| Crystal | Symmetry | Functional | Minimum optical phonon frequency ω_min at the Γ point (imaginary modes negative) [cm^-1] |
|---|---|---|---|
| ZnTeCl | P2_1/m, No. 11 | DFT (LDA) | -131.2 |